Crystal  Symmetry  System  Theory  Remark  Theoretical energy gap [eV]
MgAg3Ga3  -  (10-11) film, ~13 Å thick, indexed on the ordered crystal's axes, outermost Ag replaced by Zn  SOGGA  -  0.0
TiWCu  -  (100) film, roughly 8 angstroms thick, using the ordered phase's crystallographic axes  HSE12s  -  0.0
HgPb2Br4  C2/m, #12  -  HSEsol  -  2.0
Cs2PtF4Cl2  I4/mmm, #139  -  DD-r2SCANH  -  5.8
W3MoCr2  P4/mmm, #123  -  HSE12+SOC  -  0.0
Ca2CrNbO6  P2_1/c, #14  (010) surface, 11.0 Å thick film  HSE12  not the ground state  3.8
Ti4NiAl7  Immm, #71  -  HSE06 hybrid DFT  -  0.0
Ta2WB2  -  (100) film, ~12 Å thick, indexed on the ordered crystal's axes, outermost Ta replaced by Nb  HSE12s  -  0.0